Q: What does r2SCAN+rVV10 give for lithium tetrafluoroberyllate (space group Fddd)?
A: The magnetic moment per atom is 0.0 μB per atom.

Task: estimate the r²SCAN result for CsInO2 (space group I-42d).
Answer: volume per atom 21 A^3/atom